WTe₂/Mo₀.₇₅W₀.₂₅Te₂ bilayer by HSE06 with r2SCAN's spin-orbit shift => calculated bandgap of Mo₀.₇₅W₀.₂₅Te₂ 1.328 eV, calculated bandgap of WTe₂ 1.139 eV